r²SCAN predicts that an O atom (bonded to 2 Ga and 1 Zn; 3.88 Å from the defect) at interstitial H (charge +1; as a hydroxyl; nearest metals Zn at 2.6 Å, In at 2.6 Å, In at 2.7 Å, Zn at 2.9 Å and Zn at 3.1 Å) in InGaZnO₄ in a low-density amorphous state at 5.24 g/cm³ (remark: such values missed their lab check; a learned potential made the glass) has a nuclear quadrupole coupling constant C_Q of ¹⁷O of 4.65 MHz and an electric field gradient asymmetry parameter of 0.56.